Simulation summary

Calculations on C₂K₂O₆Tl (C2/m, No. 12) with r²SCAN yield a reflectivity at 450 nm of 11 %, a reflectivity at 550 nm of 8 %, a reflectivity at 633 nm of 28 % and a reflectivity at 650 nm of 29 %.